Simulation summary

At the r²SCAN+rVV10//rev-vdW-DF2 level, the reaction Rh(CH2CHCHCH2)(Cp)* → Rh(Cp)* + CH2CHCHCH2* on Rh(111) precovered with 1.9 (Cp) per nm² (1.57 nm² cell) (remark: the same calculation in rev-vdW-DF2 missed its lab check on clean surfaces' barriers; the barrier may be too high, as the path starts above the reactants' lowest state; DFT didn't follow the whole path; the slab's lower magnetic state isn't used; the clean surface's value is doubtful; it binds differently on the clean surface) shows a transition-state energy relative to that on the clean surface, both referenced to the gas phase of 1.79 eV.